Computed values

| formula | symmetry | case | functional | result |
|---|---|---|---|---|
| monoclinic GaAl4As3Sb2 | Cm | Sb-site Sn (Sn_Sb) (site 1 of 2), 1/6 substitution | DFT-PBEsol | substitution energy 1.01 eV |
| Pt2Mo-type VNi2(001) slab | - | 11.3 Å thick film | DFT-PBEsol | surface energy 3.08 J/m² |
| CdPbSeTe | P3m1 | (11-20) surface, 6.9 Å film | optB88-vdW | electron affinity 3.63 eV |
| monoclinic GeSiO4(001) slab | P21/c | 9.4 Å thick film | PET-OMAD-S (machine-learned potential) | surface energy 1.78 J/m² |
| tetragonal Li2AgSn2(001) slab | I41/amd | 14.9 Å thick film | WC | density of states within about 0.2 eV of the Fermi level 0.436 states/eV per atom |
| orthorhombic GaTeCl | Pnnm | isolated sheet, 2L | DFT (LDA) | hole mass (harmonic mean over directions) 0.280 m_e |
| orthorhombic HfPdSi | Pnma | neutral vacant Hf site (Va_Hf), relative to the pure elements, supercell of 24 atoms | PET-MAD-S 1.6 (machine-learned potential) | formation energy 3.76 eV |
| Li2CaSiO4 | I-42m | - | HSE06@PBE | calculated band gap 7.25 eV |